La2Si2O7(001) [P2_1/c] on a GaAs(100) [F-43m] substrate, lattice match 2; r2SCAN+rVV10 with HSE06 band edges; valence band lineup (La2Si2O7 measured from GaAs) -4.03 eV; conduction band lineup (La2Si2O7 measured from GaAs) 1.62 eV
ScPO4(110) [I4_1/amd] on a KN3(101) [I4/mcm] substrate; r2SCAN+rVV10 with HSE06 band edges; valence band lineup (ScPO4 measured from KN3) -1.56 eV; conduction band lineup (ScPO4 measured from KN3) -0.367 eV
K2SiF6(110) [Fm-3m] on a BaF2(110) [Fm-3m] substrate, lattice match 2; r2SCAN+rVV10 with HSE06 band edges; valence band lineup (K2SiF6 measured from BaF2) -1.17 eV; conduction band lineup (K2SiF6 measured from BaF2) 0.201 eV
Fm-3m RbF(100) on P-4m2 AlGaAs2(112) [zincblende (110)], fit 3; r2SCAN+rVV10 with HSE06 band edges; valence band lineup (RbF measured from AlGaAs2) -2.01 eV; conduction band lineup (RbF measured from AlGaAs2) 3.98 eV
P-3m1 SnSe2(0001) on Fm-3m BaO(100); r2SCAN+rVV10 with HSE06 band edges; valence band lineup (SnSe2 measured from BaO) -0.390 eV; conduction band lineup (SnSe2 measured from BaO) -2.35 eV
NaBr(100) [Fm-3m] on a Ca2SiO4(100) [Pnma] substrate; r2SCAN+rVV10 with HSE06 band edges; valence band lineup (NaBr measured from Ca2SiO4) -0.0142 eV; conduction band lineup (NaBr measured from Ca2SiO4) -0.607 eV
Fm-3m ZrO2(110) on Fm-3m MgSe(100); r2SCAN+rVV10 with HSE06 band edges; valence band lineup (ZrO2 measured from MgSe) -2.68 eV; conduction band lineup (ZrO2 measured from MgSe) -0.220 eV
AlWO4(20-1) [C2/m] on a ZnSe(110) [F-43m] substrate; r2SCAN+rVV10 with HSE06 band edges; valence band lineup (AlWO4 measured from ZnSe) -1.71 eV; conduction band lineup (AlWO4 measured from ZnSe) -1.73 eV
P63/mmc Al5C3N(0001) on P63/mmc WSe2(0001), fit 2; r2SCAN+rVV10 with HSE06 band edges; valence band lineup (Al5C3N measured from WSe2) 0.294 eV; conduction band lineup (Al5C3N measured from WSe2) 1.18 eV
MgNb2O6(100) [Pbcn] on a WSe2(0001) [P6_3/mmc] substrate; r2SCAN+rVV10 with HSE06 band edges; valence band lineup (MgNb2O6 measured from WSe2) -1.01 eV; conduction band lineup (MgNb2O6 measured from WSe2) 2.75 eV
AlGaN2(100) [Pmc2_1] [wurtzite (11-20)] on a LaN(100) [Fm-3m] substrate; r2SCAN+rVV10 with HSE06 band edges; valence band lineup (AlGaN2 measured from LaN) -0.706 eV; conduction band lineup (AlGaN2 measured from LaN) 3.04 eV
P63cm GdInO3(10-10) on F-43m BP(100); r2SCAN+rVV10 with HSE06 band edges (remark: 4f levels left out); valence band lineup (GdInO3 measured from BP) -2.61 eV; conduction band lineup (GdInO3 measured from BP) -1.02 eV
K3P(0001) [P6_3/mmc] on a MgAl2O4(111) [Fd-3m] substrate, lattice match 2; r2SCAN+rVV10 with HSE06 band edges; valence band lineup (K3P measured from MgAl2O4) 1.26 eV; conduction band lineup (K3P measured from MgAl2O4) -5.14 eV
Be2C(111) [Fm-3m] on a GaAs(111)A [F-43m] substrate, lattice match 2; r2SCAN+rVV10 with HSE06 band edges; valence band lineup (Be2C measured from GaAs) -0.0379 eV; conduction band lineup (Be2C measured from GaAs) 0.565 eV
RbBr(110) [Fm-3m] on an AlP(110) [F-43m] substrate, lattice match 2; r2SCAN+rVV10 with HSE06 band edges; valence band lineup (RbBr measured from AlP) -2.70 eV; conduction band lineup (RbBr measured from AlP) 0.399 eV
TlBiTe2(10-14) [R-3m] on a MgSb2O6(100) [P4_2/mnm] substrate; r2SCAN+rVV10 with HSE06 band edges; valence band lineup (TlBiTe2 measured from MgSb2O6) 3.32 eV; conduction band lineup (TlBiTe2 measured from MgSb2O6) 0.246 eV
Cu2O(110) [Pn-3m] on a GeTe(110) [Fm-3m] substrate; r2SCAN+rVV10 with HSE06 band edges; valence band lineup (Cu2O measured from GeTe) -0.594 eV; conduction band lineup (Cu2O measured from GeTe) 1.08 eV
ThSe2(101) [Pnma] on a ZnTe(110) [F-43m] substrate; r2SCAN+rVV10 with HSE06 band edges; valence band lineup (ThSe2 measured from ZnTe) -0.898 eV; conduction band lineup (ThSe2 measured from ZnTe) -1.88 eV
Pbcn CaB2O4(001) on Fm-3m CaS(100); r2SCAN+rVV10 with HSE06 band edges; valence band lineup (CaB2O4 measured from CaS) -2.17 eV; conduction band lineup (CaB2O4 measured from CaS) 1.65 eV
FeP2(010) [Pnnm] on a SiO2(101) [P4_12_12] substrate; r2SCAN+rVV10 with HSE06 band edges; valence band lineup (FeP2 measured from SiO2) 3.75 eV; conduction band lineup (FeP2 measured from SiO2) -2.20 eV
Sb2TeSe2(0001) [R3m] on a SrAl4O7(110) [C2/c] substrate, lattice match 2; r2SCAN+rVV10 with HSE06 band edges; valence band lineup (Sb2TeSe2 measured from SrAl4O7) 1.94 eV; conduction band lineup (Sb2TeSe2 measured from SrAl4O7) -3.15 eV
Imma MgB7(011) on C2/m AlWO4(20-1); r2SCAN+rVV10 with HSE06 band edges; valence band lineup (MgB7 measured from AlWO4) 0.888 eV; conduction band lineup (MgB7 measured from AlWO4) 0.711 eV
GeTe(111) [Fm-3m] on a Bi2Te2S(0001) [R-3m] substrate; r2SCAN+rVV10 with HSE06 band edges; valence band lineup (GeTe measured from Bi2Te2S) 1.07 eV; conduction band lineup (GeTe measured from Bi2Te2S) 1.12 eV
Cmc21 BaMgF4(010) on Pm-3m BaSnO3(110), fit 2; r2SCAN+rVV10 with HSE06 band edges; valence band lineup (BaMgF4 measured from BaSnO3) -2.55 eV; conduction band lineup (BaMgF4 measured from BaSnO3) 4.33 eV